With band alignment (HSE06, as a correction to r²SCAN), we obtain for the (102̄) surface plane of U₂V₂O₁₁ (P2₁/c) (remark: about 1.0 eV more on a face of like energy) an E_v(GaN) − E_v at the HSE06 level of 2.22 eV.

Calculations on the (11-20) surface of Zn2GeO4 (R-3) with band alignment (HSE06, as a correction to r²SCAN) (remark: about 0.8 eV less on a face of like energy) yield an E_v(GaN) − E_v at the HSE06 level of 2.69 eV.

With band alignment (HSE06, as a correction to r²SCAN), we obtain for the (001) surface plane of Ca₂V₂O₇ (P1̄) (remark: about 0.3 eV more on a face of like energy) an E_v(GaN) − E_v at the HSE06 level of 1.51 eV.